Simulation summary

1. (10-1) TiLaF7 surface (P21/c), outermost layer La, subsurface 2 F: DFT-r2SCAN vertical relaxation of surface lanthanum (negative towards the centre of the slab) -0.74 Å
2. (211) CoTa2 surface (I4/mcm), outermost layer Co, subsurface Ta: DFT-r2SCAN workfunction 4.42 eV
3. eta-Mn3N2 (I4/mmm), dilute N-site O (ON): DFT-r2SCAN (remark: with a chemical potential of -1.41 eV for the replaced atom) solution energy relative to the elemental solute -3.35 eV
4. (112) ordered Hg0.5Zn0.5S surface (P-4m2), outermost layer S, subsurface HgZn, from the bulk band edges: DFT-r2SCAN E_vac − E_VBM 5.88 eV
5. 2H β-GaSe, self-localized hole: r2SCAN+rVV10 (remark: no self-trapped carrier was found) polaron stabilization energy 0.00 eV
6. (110) AlTi8 surface (I4/mmm), outermost layer 3 Ti, subsurface Ti2Al: DFT-r2SCAN mean tensile surface stress (τ11 + τ22)/2 1.8 N/m
7. monoclinic ZrO2 (P21/c), La-F pair (La_{Zr}–F_{i}): DFT-HSE06 (remark: shallow levels aren't counted) lowest stable net charge -2 e
8. ScLi2IO6 (R3), Li vacancy (VLi), Wyckoff position 3a at (0, 0, 0.49), chemical potentials set by the host's decomposition phases: r2SCAN with HSE06 band edges (remark: further charges may be stable) formation energy (charge +1, Fermi level at VBM) 1.93 eV, formation energy (charge 0, Fermi level at VBM) 1.81 eV, formation energy (charge -1, Fermi level at VBM) 3.01 eV
9. (100) Ca5Ge3O11 surface (P-1), outermost layer 2 O, subsurface Ca (out of CaGe), Ge (out of CaGe) and 2 O, from the bulk band edges: DFT-HSE06 electron affinity (EA) 1.81 eV
10. anti-Ruddlesden-Popper Sr4P2O (I4/mmm), (101) surface, ending in half a plane of SrO over Sr, from the bulk band edges: DFT-HSE06 E_vac − E_VBM 2.69 eV
11. Nb2Ba4TeO12 (R3m), Ba-site K (KBa), 3a site at (0, 0, 0.15): r2SCAN with HSE06 band edges (remark: further charges may be stable) no. of unpaired electrons for defect charge 0 1, no. of unpaired electrons for defect charge -1 0.00
12. Si, As-C pair (As_{Si}–C_{i}): DFT-HSE06 total magnetic moment in charge state +1 0 μ_B, total magnetic moment in charge state 0 1 μ_B, total magnetic moment in charge state -1 0 μ_B
13. Co4Al3Ge (Pmmm), (010) surface, ending in Co2AlGe over Co2Al2: DFT-r2SCAN workfunction 4.62 eV
14. (100) CoMo3B3 surface (Cmcm), outermost layer CoMo3B3, subsurface CoMo3B3: DFT-r2SCAN vertical relaxation of surface cobalt (negative towards the centre of the slab) -0.07 Å, vertical relaxation of surface molybdenum (negative towards the centre of the slab) -0.11 Å, vertical relaxation of surface boron (negative towards the centre of the slab) -0.10 Å
15. (10-14) NASICON-type AgSn2P3O12 surface, outermost layer O, subsurface O and Sn, from the bulk band edges: DFT-HSE06 electron affinity (EA) 3.99 eV
16. (11-1) Mn2O4B surface (P21/c), outermost layer O, subsurface OB, from the bulk band edges: DFT-HSE06 electron affinity (EA) 3.22 eV
17. Al2O3 (Pna21), O-site S (SO), 4a site at (0.02, 0.82, 0.13): r2SCAN with HSE06 band edges (remark: further charges may be stable) ZPL of the conduction-band-to-defect transition (initial charge state +1) 5.15 eV, Franck–Condon shift for electron capture at charge +1 1.46 eV, average vibrational quantum for electron capture by a centre of charge +1 71 meV, lower bound on the Huang–Rhys factor S for electron capture in charge state +1 20.6, classical nonradiative multiphonon (NMP) barrier for electron capture in charge state +1 2.33 eV, peak emission energy Eem for electron capture at charge +1 (if radiative) 3.69 eV
18. Rb2C6O4Br2·2H2O (P21/c), (101) surface, ending in Br over half a plane of H and O: r2SCAN+rVV10 energy of filled surface states above the top of the valence band 0.25 eV, mean tensile surface stress (τ11 + τ22)/2 0.1 N/m
19. (001) Zr4BN2 surface (Cmcm), outermost layer ZrB, subsurface Zr: DFT-r2SCAN workfunction 2.85 eV
20. GaIn2As3 (I-4m2), neutral In vacancy (VIn), In-rich regime: r2SCAN+rVV10 (remark: ends as As on In's site beside a vacancy of As) defect formation energy without geometry optimisation 4.16 eV
21. Y2Co12P7 (P-6), (10-10) surface, ending in CoP over Co: DFT-r2SCAN workfunction 4.69 eV
22. β-GeS2, S-on-Ge antisite defect (SGe), Wyckoff 4e, fractional coordinates (0.34, 0.5, 0.7), defect formation energy minimized over allowed chemical potentials: r2SCAN+rVV10 with HSE06 band edges (remark: further charges may be stable) formation energy (charge +2, Fermi level at VBM) 1.05 eV, formation energy (charge +1, Fermi level at VBM) 0.96 eV, formation energy (charge 0, Fermi level at VBM) 2.06 eV, formation energy (charge -1, Fermi level at VBM) 4.44 eV, formation energy (charge -2, Fermi level at VBM) 6.74 eV
23. ordered inverse spinel TiZn2O4, O-site N (NO), Wyckoff position 8d at (0.02, 0.26, 0.25): r2SCAN with HSE06 band edges (+3/+1) transition level above the valence band 0.78 eV, (+3/+1) transition level below the conduction band 3.38 eV, (+1/0) donor level above the valence band 1.35 eV, (+1/0) donor level below the conduction band 2.81 eV, (0/-1) acceptor level above the valence band 1.59 eV, (0/-1) acceptor level below the conduction band 2.57 eV
24. alpha-SnS (Pnma), In on Sn's site: r2SCAN+rVV10 with HSE06 band edges no. of unpaired electrons for defect charge +1 0.00, no. of unpaired electrons for defect charge 0 1, no. of unpaired electrons for defect charge -1 0.00